Relaxed structures from a DFT study of these cases:
- a Ga vacancy with added 3 H near the interface of amorphous Al2O3 on β-Ga2O3(-201)
- a Ga vacancy near the interface of amorphous Al2O3 on β-Ga2O3(-201)

They can include metastable forms and reference structures, such as a clean host or a free molecule. Learned potentials proposed many of the starting structures, and made any amorphous part.

A periodic cell (Al48Ga59O162, charge +3), relaxed in r2SCAN:
269
Lattice="10.5862 0 0 0.3246 10.5813 0 0 0 25.3893" pbc="T T T"
Al 0.46 9.927 0.019
Ga 5.966 8.682 0.13
Ga 3.669 6.662 0.189
Ga 9.882 2.24 0.349
Ga 7.829 0.142 0.418
Ga 1.69 4.225 0.455
O 3.381 4.858 0.79
O 5.446 6.938 0.754
O 7.608 9.068 1.02
O 0.986 2.656 1.075
O 6.207 4.02 1.149
O 0.403 5.512 1.056
O 8.396 6.135 1.136
O 4.764 9.952 1.078
O 9.592 0.46 1.167
O 6.661 1.433 1.248
O 3.881 1.907 1.226
O 2.608 7.695 1.257
O 10.493 8.482 1.28
O 1.851 10.422 1.294
O 8.804 3.381 1.375
Ga 6.458 5.876 1.993
Ga 4.344 3.76 2.066
Ga 3.213 9.268 2.149
Ga 2.085 1.593 2.225
Ga 1.042 7.179 2.22
Ga 8.699 8.006 2.166
Ga 5.082 0.78 2.4
Ga 7.283 2.886 2.473
Ga 9.387 4.938 2.451
Ga 10.856 10.099 2.62
O 2.767 3.21 3.135
O 4.944 5.305 3.103
O 7.125 7.343 3.128
O 9.9 6.7 3.24
O 3.333 0.369 3.279
O 5.521 2.506 3.305
O 7.682 4.618 3.347
O 2.074 6.025 3.396
O 4.298 8.182 3.387
O 1.501 8.817 3.391
O 9.275 9.419 3.434
O 0.644 1.062 3.476
O 10.522 3.916 3.545
O 6.467 10.241 3.494
O 8.339 1.752 3.589
Ga 3.782 6.493 3.918
Ga 1.658 4.357 4.037
Ga 5.998 8.516 3.991
Ga 7.817 0.076 4.125
Ga 10.026 2.25 4.135
Ga 3.231 0.463 5.134
Ga 9.777 6.854 5.11
Ga 5.427 2.595 5.152
Ga 7.615 4.721 5.194
Ga 1.403 8.918 5.236
O 4.923 0.925 5.712
O 9.304 5.181 5.735
O 0.87 7.242 5.729
O 3.096 9.382 5.735
O 7.099 3.049 5.76
O 3.685 6.578 5.83
O 2.103 1.658 5.949
O 4.269 3.795 5.864
O 1.515 4.46 5.909
O 5.884 8.666 5.878
O 7.729 0.21 5.968
O 9.906 2.366 5.987
O 6.474 5.912 5.958
O 8.639 8.011 5.959
O 10.825 10.137 5.965
Ga 4.884 5.352 6.827
Ga 2.717 3.204 6.859
Ga 1.914 6.21 6.949
Ga 4.108 8.312 6.944
Ga 6.302 10.406 6.902
Ga 0.546 1.083 6.98
Ga 8.168 1.981 6.966
Ga 10.315 4.108 6.984
Ga 7.083 7.454 6.966
Ga 9.279 9.545 6.976
O 3.182 4.94 7.869
O 4.737 9.899 7.934
O 9.359 0.749 7.979
O 6.636 1.337 7.978
O 0.957 2.864 7.969
O 8.718 3.549 8.005
O 0.406 5.607 8.031
O 5.29 7.069 7.951
O 2.539 7.729 7.963
O 7.457 9.175 7.972
O 1.592 0.036 8.22
O 10.319 8.507 8.223
O 3.758 2.242 8.267
O 5.827 4.283 8.287
O 8.119 6.404 8.264
Ga 3.275 0.493 8.788
Ga 5.538 2.498 8.763
Ga 7.567 4.744 8.807
Ga 9.835 6.832 8.753
Ga 1.446 8.938 8.843
Ga 3.66 4.447 9.532
Ga 9.18 0.899 9.82
Ga 0.802 2.985 9.81
Ga 5.096 7.257 9.811
Ga 7.238 9.357 9.818
O 4.057 8.633 10.324
O 0.263 1.352 10.443
O 6.829 7.651 10.418
O 8.935 9.819 10.351
O 2.451 3.5 10.461
O 4.647 5.598 10.497
O 3.091 0.68 10.636
O 7.942 2.057 10.589
O 5.227 2.821 10.599
O 10.107 4.122 10.552
O 1.15 9.15 10.643
O 6.106 10.579 10.592
O 7.459 4.903 10.701
O 9.965 6.971 10.668
Ga 10.051 8.835 11.5
Ga 1.36 0.169 11.648
Ga 8.551 3.536 11.604
Ga 4.524 9.904 11.635
Ga 6.406 1.462 11.652
Ga 3.485 2.342 11.706
Ga 10.58 5.525 11.655
Ga 5.68 4.527 11.77
Ga 7.754 6.648 11.76
O 8.561 8.172 12.591
O 10.637 10.291 12.625
O 4.738 1.193 12.713
O 1.925 1.808 12.65
O 6.898 3.289 12.725
O 4.107 3.913 12.666
O 1.258 4.654 12.69
O 7.494 0.432 12.842
O 9.057 5.466 12.788
O 6.247 6.078 12.782
O 3.466 6.817 12.764
O 5.682 8.9 12.824
O 2.933 9.761 12.766
O 9.646 2.611 12.869
O 1.403 7.003 12.856
Ga 2.946 5.155 13.349
O 0.692 7.921 13.315
Ga 9.18 0.904 13.37
Ga 0.78 2.99 13.366
Ga 7.372 9.326 13.415
Ga 5.056 7.328 13.512
Al 4.665 1.204 14.504
Al 6.86 3.39 14.527
Al 2.767 9.739 14.516
Al 9.083 5.543 14.612
O 6.284 1.774 14.98
O 4.455 10.169 15.009
O 1.248 0.313 15.149
O 8.504 3.908 15.074
O 10.747 5.886 15.135
O 9.066 1.031 15.211
O 0.818 3.087 15.233
O 5.634 4.541 15.186
O 2.828 5.001 15.154
O 3.524 2.311 15.324
O 7.961 6.716 15.32
O 5.28 7.409 15.35
O 7.264 9.51 15.266
O 2.278 8.316 15.441
Al 0.676 7.543 15.553
O 9.975 8.763 15.62
Al 6.378 6.086 15.895
Al 1.876 1.751 15.985
Al 4.053 3.906 16.032
Al 7.265 0.715 16.125
Al 1.25 4.75 16.195
Al 5.516 9.106 16.212
Al 10.492 10.43 16.235
Al 9.52 2.752 16.251
Al 8.366 8.367 16.468
O 5.672 0.223 17.089
O 0.074 1.495 17.113
O 7.893 2.305 17.068
O 10.373 4.15 17.191
O 1.222 7.018 17.237
O 8.679 10.277 17.277
O 2.591 4.181 17.352
O 6.82 5.276 17.395
O 6.701 8.154 17.368
Al 2.377 8.457 17.374
O 4.005 9.182 17.393
O 1.045 9.661 17.521
O 2.606 1.17 17.563
O 5.03 3.503 17.645
O 9.167 7.2 17.733
Al 4.113 0.284 17.932
Al 6.896 3.437 18.088
Al 1.066 0.633 18.312
Al 8.077 5.952 18.382
Al 3.737 4.135 18.679
Al 10.727 7.399 18.665
Al 7.726 0.555 18.817
Al 10.144 4.13 18.924
O 8.388 4.284 18.99
Al 6.598 8.31 19.138
O 6.59 1.946 19.196
O 2.193 8.018 19.387
O 10.673 5.772 19.547
O 4.12 5.583 19.618
O 4.345 0.506 19.69
O 4.924 8.371 19.743
O 7.529 9.661 19.736
O 0.429 2.902 19.847
O 7.413 6.829 19.75
O 9.112 0.742 19.891
O 10.286 8.629 19.898
O 1.115 0.254 19.968
O 3.437 2.982 19.988
Al 3.608 7.211 20.082
Al 5.163 2.111 20.305
Al 1.901 3.11 20.825
Al 1.213 9.169 20.836
Al 4.4 9.749 20.791
Al 10.506 1.325 20.944
Al 9.009 9.619 20.91
O 5.779 3.75 20.958
Al 4.982 5.322 21.326
Al 0.292 5.838 21.303
Al 7.939 6.506 21.414
O 1.624 4.685 21.675
O 2.88 9.443 21.724
O 9.209 5.258 21.824
O 4.049 6.884 21.768
O 0.918 7.373 21.914
O 8.63 8.045 21.921
O 10.566 10.257 21.903
O 5.375 1.512 21.988
O 1.527 1.858 21.958
O 6.361 6.249 22.094
O 5.505 9.352 22.098
O 9.46 2.227 22.222
O 7.797 0.004 22.304
Al 6.136 0.099 22.749
Al 5.588 3.166 22.778
O 4.258 4.42 22.751
Al 5.45 7.665 22.825
Al 8.868 3.762 22.9
Al 9.234 0.661 23.239
Al 2.619 4.765 23.176
O 7.177 3.713 23.491
Al 3.095 9.422 23.535
Al 1.727 1.728 23.688
Al 0.981 7.394 23.677
Al 8.618 8.284 23.686
O 6.9 7.987 23.977
O 3.051 0.54 24.075
O 2.048 3.411 24.152
O 2.179 6.16 24.177
O 9.875 7.038 24.192
O 4.245 8.163 24.168
O 1.511 8.971 24.218
O 0.222 1.03 24.342
O 5.267 2.423 24.416
O 9.754 4.156 24.385
O 9.399 9.728 24.388
O 6.202 10.519 24.499
O 8.259 1.668 24.659
Al 4.475 0.966 25.144
Al 6.831 2.88 25.157
Al 9.6 5.665 25.275

A periodic cell (Al48Ga59O162, charge +3), relaxed in r2SCAN:
269
Lattice="10.5862 0 0 0.3246 10.5813 0 0 0 25.3893" pbc="T T T"
Al 0.461 9.935 0.037
Ga 5.959 8.689 0.134
Ga 3.673 6.661 0.216
Ga 7.831 0.149 0.441
Ga 9.88 2.255 0.354
Ga 1.691 4.23 0.459
O 3.384 4.857 0.808
O 5.452 6.942 0.778
O 7.609 9.067 1.026
O 0.988 2.661 1.083
O 0.401 5.512 1.073
O 4.762 9.96 1.101
O 9.594 0.467 1.179
O 3.883 1.915 1.242
O 6.208 4.019 1.156
O 8.388 6.134 1.165
O 6.655 1.438 1.264
O 2.609 7.699 1.282
O 10.49 8.491 1.306
O 1.848 10.43 1.314
O 8.811 3.388 1.404
Ga 6.474 5.877 2.014
Ga 4.345 3.761 2.084
Ga 2.081 1.603 2.24
Ga 8.702 8.018 2.19
Ga 3.211 9.28 2.179
Ga 1.042 7.186 2.252
Ga 5.073 0.799 2.433
Ga 7.276 2.897 2.494
Ga 9.389 4.946 2.487
Ga 10.849 10.112 2.639
O 4.943 5.317 3.111
O 7.121 7.365 3.145
O 2.766 3.217 3.154
O 3.323 0.387 3.3
O 5.51 2.53 3.337
O 9.899 6.715 3.261
O 7.67 4.639 3.359
O 2.081 6.028 3.42
O 4.296 8.189 3.409
O 1.496 8.831 3.411
O 0.636 1.076 3.492
O 9.263 9.444 3.453
O 6.471 10.254 3.5
O 8.337 1.763 3.601
O 10.528 3.922 3.569
Ga 3.79 6.498 3.954
Ga 5.993 8.539 4.017
Ga 1.664 4.358 4.073
Ga 7.804 0.1 4.167
Ga 10.018 2.261 4.166
Ga 9.766 6.879 5.137
Ga 3.204 0.525 5.161
Ga 5.392 2.647 5.201
Ga 7.574 4.763 5.213
Ga 1.393 8.954 5.26
O 4.914 0.95 5.711
O 9.284 5.198 5.724
O 0.868 7.268 5.73
O 3.089 9.427 5.738
O 7.091 3.076 5.756
O 4.232 3.845 5.927
O 1.5 4.484 5.935
O 6.423 5.966 5.932
O 3.68 6.606 5.852
O 5.88 8.714 5.895
O 7.707 0.256 6.006
O 2.07 1.715 5.968
O 9.883 2.382 6.011
O 8.625 8.057 5.954
O 10.803 10.168 5.98
Ga 4.865 5.383 6.934
Ga 1.919 6.229 6.944
Ga 4.115 8.342 6.926
Ga 0.521 1.123 7.007
Ga 8.124 2.022 7.026
Ga 2.69 3.256 6.975
Ga 10.301 4.124 6.984
Ga 7.065 7.49 6.96
Ga 9.259 9.583 7.01
Ga 6.29 10.484 6.967
O 2.543 7.776 7.937
O 9.334 0.772 8.02
O 6.557 1.448 8.009
O 0.931 2.901 8.005
O 8.74 3.576 8.02
O 3.123 5.026 7.97
O 0.348 5.662 7.99
O 5.293 7.119 7.954
O 7.473 9.228 8
O 4.727 9.905 7.956
O 1.561 0.041 8.219
O 3.737 2.195 8.194
O 5.895 4.334 8.214
O 8.096 6.429 8.216
O 10.304 8.518 8.23
Ga 3.246 0.511 8.768
Ga 5.413 2.654 8.79
Ga 7.583 4.766 8.807
Ga 9.792 6.855 8.813
Ga 1.432 8.926 8.846
Ga 2.959 5.194 9.838
Ga 5.155 7.287 9.82
Ga 9.219 0.903 9.879
Ga 0.802 3.058 9.867
Ga 7.351 9.366 9.866
O 4.099 8.675 10.323
O 0.326 1.368 10.435
O 2.516 3.487 10.392
O 1.62 6.284 10.41
O 6.863 7.675 10.416
O 9.045 9.804 10.445
O 4.633 5.646 10.458
O 5.884 0.014 10.62
O 3.146 0.72 10.605
O 8.057 2.113 10.64
O 5.313 2.803 10.647
O 10.21 4.238 10.642
O 1.162 9.203 10.631
O 7.457 4.891 10.669
O 9.612 6.984 10.66
Ga 1.392 0.223 11.63
Ga 3.547 2.416 11.647
Ga 4.601 9.994 11.608
Ga 6.489 1.545 11.653
Ga 8.668 3.665 11.674
Ga 5.7 4.539 11.693
Ga 0.271 5.825 11.693
Ga 7.896 6.62 11.703
Ga 10.161 8.711 11.678
O 1.983 1.84 12.626
O 8.501 8.189 12.646
O 4.767 1.213 12.711
O 6.931 3.299 12.738
O 4.131 3.967 12.659
O 6.324 6.072 12.707
O 2.989 9.815 12.679
O 10.732 10.277 12.684
O 1.3 4.701 12.844
O 9.078 5.376 12.782
O 0.446 7.432 12.843
O 5.659 8.921 12.823
O 7.521 0.46 12.856
O 9.71 2.59 12.861
O 3.446 6.862 12.917
Ga 9.228 0.9 13.351
Ga 0.823 3.021 13.393
Ga 2.978 5.192 13.434
Ga 5.122 7.268 13.443
Ga 7.347 9.364 13.404
Al 2.813 9.704 14.404
Al 4.683 1.203 14.498
Al 6.891 3.365 14.527
Al 9.14 5.463 14.597
Al 0.549 7.602 14.603
O 6.304 1.75 15.016
O 4.482 10.136 14.964
O 8.538 3.846 15.116
O 0.189 5.928 15.147
O 2.171 8.206 15.127
O 1.315 0.206 15.171
O 9.089 0.973 15.198
O 0.749 2.898 15.228
O 5.667 4.51 15.212
O 2.877 5.023 15.254
O 8.026 6.661 15.325
O 5.348 7.37 15.3
O 7.27 9.486 15.254
O 3.538 2.284 15.355
O 9.996 8.733 15.413
Al 6.431 6.056 15.9
Al 1.875 1.698 16
Al 7.33 0.651 16.086
Al 4.076 3.877 16.071
Al 9.655 2.704 16.225
Al 5.584 9.033 16.16
Al 10.511 10.332 16.163
Al 1.356 5.123 16.432
Al 8.47 8.284 16.421
Al 2.358 8.286 16.924
O 5.677 0.119 17.097
O 0.11 1.341 17.131
O 7.979 2.197 17.128
O 10.493 4.143 17.204
O 3.957 9.035 17.249
O 8.74 10.171 17.232
O 1.529 6.759 17.34
O 6.76 8.075 17.34
O 2.673 4.155 17.411
O 6.918 5.247 17.392
O 1.047 9.411 17.474
O 2.614 1.02 17.553
O 5.114 3.484 17.681
O 9.321 7.191 17.712
Al 4.102 0.125 17.914
Al 6.984 3.415 18.088
Al 1.092 0.402 18.269
Al 8.195 5.953 18.362
Al 7.774 0.535 18.747
Al 3.82 4.112 18.721
Al 0.353 7.417 18.666
Al 10.207 4.111 18.928
O 8.453 4.261 18.987
Al 6.616 8.279 19.109
O 6.62 1.913 19.204
O 10.695 5.761 19.562
O 2.059 7.892 19.648
O 4.347 0.441 19.669
O 4.17 5.562 19.654
O 7.476 6.819 19.725
O 4.903 8.346 19.7
O 7.536 9.652 19.699
O 9.122 0.719 19.884
O 0.447 2.882 19.882
O 10.262 8.615 19.92
O 1.092 0.161 19.958
O 3.471 2.944 20.005
Al 3.59 7.174 20.1
Al 5.168 2.053 20.29
Al 1.928 3.092 20.832
Al 4.405 9.707 20.801
Al 10.527 1.306 20.931
Al 1.215 9.081 20.909
Al 8.992 9.625 20.905
O 5.791 3.709 20.964
Al 5.017 5.307 21.336
Al 0.318 5.827 21.31
Al 7.972 6.5 21.396
O 1.657 4.676 21.682
O 9.23 5.252 21.842
O 4.077 6.87 21.79
O 2.897 9.438 21.77
O 8.625 8.052 21.933
O 10.566 10.248 21.919
O 5.36 1.475 21.987
O 1.549 1.825 21.956
O 0.867 7.363 21.993
O 6.396 6.237 22.08
O 5.542 9.311 22.081
O 9.474 2.215 22.227
O 7.797 0.01 22.307
Al 6.135 0.074 22.754
Al 5.592 3.13 22.777
O 4.282 4.405 22.757
Al 5.467 7.641 22.831
Al 8.875 3.753 22.902
Al 9.239 0.654 23.243
Al 2.643 4.76 23.185
O 7.179 3.691 23.49
Al 3.096 9.412 23.57
Al 1.734 1.718 23.692
Al 0.971 7.374 23.743
Al 8.627 8.27 23.706
O 6.91 7.962 23.993
O 3.049 0.531 24.105
O 2.056 3.405 24.155
O 2.191 6.145 24.204
O 9.861 7.026 24.24
O 4.263 8.158 24.189
O 1.514 8.958 24.258
O 0.224 1.028 24.352
O 5.268 2.403 24.42
O 9.745 4.136 24.408
O 9.4 9.723 24.4
O 6.192 10.497 24.505
O 8.257 1.664 24.676
Al 4.475 0.956 25.167
Al 6.823 2.872 25.165
Al 9.584 5.643 25.307

A periodic cell (Al48Ga59O162, charge +3), relaxed in r2SCAN:
269
Lattice="10.5862 0 0 0.3246 10.5813 0 0 0 25.3893" pbc="T T T"
Al 0.455 9.924 0.021
Ga 5.964 8.678 0.132
Ga 3.668 6.658 0.195
Ga 7.822 0.139 0.418
Ga 9.877 2.24 0.351
Ga 1.686 4.224 0.455
O 3.376 4.856 0.797
O 5.441 6.937 0.762
O 7.602 9.068 1.026
O 0.98 2.657 1.08
O 0.398 5.511 1.059
O 8.392 6.133 1.137
O 4.759 9.952 1.081
O 9.585 0.46 1.171
O 3.876 1.907 1.228
O 6.202 4.019 1.151
O 6.656 1.432 1.251
O 2.604 7.693 1.258
O 10.487 8.482 1.282
O 1.845 10.423 1.296
O 8.801 3.38 1.381
Ga 6.452 5.876 1.996
Ga 4.34 3.761 2.068
Ga 3.208 9.269 2.146
Ga 2.081 1.593 2.225
Ga 1.037 7.18 2.217
Ga 8.694 8.007 2.166
Ga 5.075 0.781 2.401
Ga 9.382 4.939 2.45
Ga 7.277 2.889 2.471
Ga 10.85 10.1 2.619
O 2.764 3.209 3.143
O 4.94 5.304 3.11
O 7.123 7.341 3.135
O 9.895 6.702 3.24
O 3.326 0.372 3.281
O 5.516 2.508 3.306
O 7.678 4.62 3.348
O 2.066 6.03 3.401
O 4.29 8.186 3.389
O 1.495 8.819 3.389
O 9.271 9.42 3.439
O 0.638 1.063 3.481
O 6.458 10.245 3.499
O 8.33 1.759 3.597
O 10.516 3.922 3.551
Ga 3.776 6.496 3.912
Ga 1.653 4.359 4.036
Ga 5.992 8.518 3.985
Ga 7.81 0.08 4.12
Ga 10.021 2.254 4.129
Ga 3.22 0.476 5.133
Ga 5.416 2.607 5.149
Ga 9.768 6.862 5.104
Ga 7.604 4.732 5.19
Ga 1.395 8.928 5.229
O 4.91 0.941 5.716
O 9.291 5.193 5.74
O 0.857 7.257 5.736
O 3.081 9.399 5.742
O 7.084 3.065 5.771
O 3.673 6.59 5.83
O 4.261 3.805 5.87
O 1.507 4.472 5.91
O 5.872 8.672 5.875
O 7.718 0.222 5.965
O 2.094 1.673 5.954
O 9.898 2.381 5.986
O 6.461 5.916 5.962
O 8.628 8.018 5.954
O 10.817 10.146 5.966
Ga 4.868 5.366 6.823
Ga 2.708 3.219 6.863
Ga 1.907 6.221 6.943
Ga 4.102 8.328 6.939
Ga 6.286 10.417 6.895
Ga 0.534 1.099 6.973
Ga 8.16 1.992 6.958
Ga 10.308 4.12 6.981
Ga 7.07 7.463 6.957
Ga 9.265 9.555 6.962
O 3.172 4.954 7.874
O 4.735 9.905 7.939
O 9.353 0.766 7.971
O 6.634 1.344 7.983
O 0.948 2.884 7.978
O 8.712 3.557 8.016
O 0.397 5.619 8.031
O 5.278 7.08 7.953
O 2.533 7.741 7.964
O 7.45 9.186 7.96
O 1.577 0.059 8.216
O 10.295 8.518 8.219
O 3.751 2.253 8.271
O 5.8 4.297 8.313
O 8.097 6.409 8.256
Ga 9.813 6.837 8.736
Ga 3.267 0.502 8.767
Ga 5.531 2.5 8.764
Ga 7.553 4.75 8.805
Ga 1.427 8.955 8.806
Ga 3.681 4.466 9.529
Ga 9.17 0.943 9.803
Ga 0.801 3.032 9.818
Ga 5.093 7.281 9.81
Ga 7.231 9.382 9.796
O 8.917 9.866 10.343
O 0.248 1.393 10.45
O 6.83 7.68 10.412
O 4.04 8.601 10.409
O 2.462 3.522 10.467
O 4.622 5.63 10.53
O 5.792 0.035 10.581
O 3.082 0.685 10.624
O 7.944 2.099 10.587
O 5.221 2.838 10.606
O 10.14 4.174 10.606
O 1.124 9.185 10.605
O 7.457 4.919 10.702
O 9.9 6.987 10.651
Ga 10.019 8.854 11.456
Ga 1.333 0.199 11.61
Ga 8.573 3.565 11.619
Ga 4.561 9.94 11.599
Ga 6.428 1.488 11.661
Ga 3.489 2.348 11.686
Ga 10.589 5.604 11.719
Ga 7.772 6.665 11.728
Ga 5.688 4.542 11.761
O 2.215 7.646 12.237
O 1.928 1.812 12.644
O 8.578 8.175 12.59
O 4.734 1.191 12.706
O 6.898 3.297 12.727
O 4.117 3.917 12.677
O 1.254 4.691 12.746
O 1.098 7.328 12.722
O 10.669 10.216 12.653
O 7.518 0.438 12.832
O 9.046 5.465 12.801
O 6.256 6.095 12.763
O 5.697 8.931 12.82
O 2.937 9.798 12.767
O 9.653 2.586 12.868
O 3.405 6.815 13.05
Ga 9.218 0.868 13.368
Ga 0.774 2.995 13.362
Ga 2.928 5.061 13.425
Ga 7.4 9.337 13.413
Ga 5.133 7.355 13.51
Al 4.655 1.188 14.504
Al 6.861 3.378 14.532
Al 2.735 9.734 14.539
Al 9.08 5.541 14.621
O 6.277 1.759 14.968
O 4.431 10.152 14.993
O 1.235 0.322 15.148
O 8.508 3.901 15.069
O 10.751 5.886 15.141
O 9.066 1.015 15.208
O 0.822 3.085 15.233
O 5.634 4.527 15.196
O 2.843 4.98 15.219
O 3.522 2.298 15.332
O 7.952 6.707 15.328
O 5.281 7.4 15.348
O 7.258 9.502 15.261
O 2.213 8.298 15.406
Al 0.649 7.515 15.641
O 9.967 8.745 15.609
Al 6.373 6.072 15.91
Al 1.867 1.747 16
Al 7.254 0.708 16.129
Al 4.065 3.874 16.072
Al 1.247 4.719 16.221
Al 5.503 9.1 16.215
Al 10.487 10.418 16.233
Al 9.508 2.742 16.252
Al 8.354 8.363 16.47
O 5.644 0.212 17.064
O 0.065 1.49 17.114
O 7.879 2.303 17.051
O 10.36 4.142 17.195
O 1.225 7.005 17.283
O 8.666 10.268 17.276
O 2.567 4.136 17.389
O 6.815 5.263 17.407
O 6.692 8.148 17.369
Al 2.366 8.451 17.431
O 3.99 9.168 17.382
O 1.035 9.655 17.519
O 2.594 1.152 17.57
O 5.023 3.494 17.662
O 9.163 7.185 17.729
Al 4.1 0.268 17.938
Al 6.894 3.417 18.103
Al 1.047 0.626 18.323
Al 8.077 5.933 18.391
Al 3.728 4.117 18.704
Al 10.701 7.383 18.694
Al 7.737 0.539 18.836
Al 10.143 4.111 18.934
O 8.386 4.263 18.995
Al 6.601 8.296 19.146
O 6.591 1.924 19.191
O 2.214 8.024 19.393
O 4.114 5.572 19.626
O 10.662 5.755 19.558
O 4.348 0.489 19.691
O 4.929 8.359 19.748
O 7.537 9.644 19.74
O 0.435 2.885 19.847
O 7.421 6.817 19.755
O 9.125 0.729 19.89
O 10.292 8.614 19.909
O 1.122 0.239 19.975
O 3.439 2.96 20.004
Al 3.615 7.201 20.097
Al 5.172 2.095 20.308
Al 1.902 3.092 20.835
Al 1.214 9.161 20.847
Al 4.402 9.738 20.798
Al 9.017 9.604 20.918
Al 10.506 1.31 20.952
O 5.783 3.739 20.956
Al 4.985 5.308 21.335
Al 0.291 5.824 21.316
Al 7.941 6.496 21.424
O 1.624 4.671 21.679
O 2.882 9.431 21.732
O 9.209 5.245 21.831
O 4.05 6.87 21.78
O 0.923 7.357 21.921
O 8.633 8.033 21.928
O 10.569 10.245 21.912
O 5.379 1.498 21.99
O 1.524 1.843 21.967
O 6.362 6.239 22.097
O 5.508 9.34 22.102
O 9.46 2.217 22.226
O 8.124 10.573 22.307
Al 6.139 0.086 22.755
Al 5.588 3.153 22.779
O 4.258 4.406 22.753
Al 5.452 7.654 22.832
Al 8.867 3.749 22.906
Al 9.231 0.654 23.244
Al 2.621 4.757 23.18
O 7.174 3.707 23.493
Al 3.094 9.415 23.543
Al 1.725 1.72 23.695
Al 0.981 7.386 23.683
Al 8.616 8.278 23.691
O 6.9 7.976 23.983
O 3.05 0.533 24.081
O 2.047 3.404 24.156
O 2.178 6.15 24.183
O 9.874 7.032 24.196
O 4.244 8.157 24.174
O 1.509 8.965 24.223
O 0.219 1.024 24.348
O 5.263 2.417 24.417
O 9.753 4.148 24.391
O 9.396 9.723 24.393
O 6.202 10.51 24.504
O 8.255 1.665 24.662
Al 4.475 0.962 25.146
Al 6.823 2.877 25.157
Al 9.595 5.659 25.277
